With HSE06, we obtain for Nb on Zr's site next to Sc on Zr's site in monoclinic ZrO2 (space group P21/c) (charge +1, spin 1/2, about C1 symmetry, nucleus: Zr with 7 O at 2.06 to 2.26 Å, 2.26 Å from the atom with the most spin) (remark: a lower, rearranged state exists) a quadrupole coupling eQVzz/h of ⁹¹Zr of -31.8 MHz, a field-gradient asymmetry η of 0.63, a net spin on the atom (in its Voronoi cell) of -0.013 electrons, a net s spin on the atom (in its PAW sphere) of -0.002 electrons, a net p spin on the atom (in its PAW sphere) of -0.001 electrons and a net d spin on the atom (in its PAW sphere) of -0.010 electrons.

Calculations on a $\mathrm{N_{O}}$-$\mathrm{Sc_{Hf}}$ pair in ordered Hf$_{0.5}$Zr$_{0.5}$O$_2$ (space group Pc, monoclinic) (polar orthorhombic phase, Hf and Zr in alternate (001) planes, charge +1, spin 1/2, on the O site with 2 Hf and 1 Zr at a mean 2.11 Å, about C1 symmetry, nucleus: Zr with 7 O at 2.04 to 2.44 Å, 3.25 Å from the atom with the most spin) with r²SCAN on HSE06 geometries yield a quadrupole coupling eQVzz/h of ⁹¹Zr of -57.0 MHz and a net spin on the atom (in its Voronoi cell) of 0.009 electrons.